Simulation summary

| Compound | System | Theory | Remark | Result |
|---|---|---|---|---|
| Ir(111), with a quarter layer of O in fcc hollows (2×2) | Cl atom (bonded to Si) of intact adsorbed SiMe2Cl2, coverage 0.98 per nm² | PBEsol ΔSCF on r2SCAN+rVV10 geometries | not checked against measurements; at best metastable, as a reacted form is lower; the hole is probably overscreened in this small cell | core-level Cl 2p3/2 binding-energy shift (relative to Cl bonded to Si in gaseous SiMe2Cl2, after adding the adsorbate-free surface's work function) -0.38 eV |
| CH₂C(CH)NCCHN on Co/Si-terminated CoSi₂(110) | - | rev-vdW-DF2 | - | net charge of the adsorbed species by Bader analysis -3.50 e; change in work function due to adsorption of one adsorbate per 1.21 nm² -0.52 eV; largest harmonic frequency of the adsorbed species 3044 cm⁻¹ |
| amorphous HfO₂ bearing 6.7 OH groups per square nanometer | F atom (bonded to Si, and to Hf of the surface) of intact adsorbed SiF2, adsorbate coverage of 0.84 per nm² | r2SCAN on r2SCAN+rVV10 geometries | one small patch, and a learned potential made the glass | Bader atomic charge q(F) in the electronic ground state -0.87 e; net Bader charge of the core-ionized fluorine atom, core-hole charge included -0.08 e; extra electrons in the adsorbate's Bader volumes with the core hole relative to the ground state (overestimate of charge transfer) 0.13 |
| C_O near the a-Al₂O₃/a-InGaZn₄O₇ interface | 0.3 Å into the a-Al₂O₃ from interface 1 | HISS | one site in one model; a metastable level in HSE06; the same calculation in HSE06 missed its lab check | E(+1/0) − E_V, with E_V of amorphous InGaZn₄O₇ 2.70 eV |